Calculated properties

monoclinic hafnium oxide (P2_1/c), substitutional F on the O site neighboring substitutional N on the O site (F_{O}–N_{O}), charge +1, spin 1/2, on the O site with 3 Hf at a mean 2.08 Å and the O site with 3 Hf at a mean 2.08 Å, about C1 symmetry, nucleus: Hf with 5 O at 2.06 to 2.19 Å, 1 N at 2.10 Å and 1 F at 2.17 Å, 2.1 Å from the atom with the most spin by HSE06 (remark: this charge is never the stable one; the isotropic part lacks core polarization) => ¹⁷⁷Hf principal hyperfine coupling constant (smallest in magnitude) -18.3 MHz, principal component of A(¹⁷⁷Hf) with the second-largest magnitude -26.0 MHz, largest-magnitude principal value of the ¹⁷⁷Hf hyperfine tensor -26.7 MHz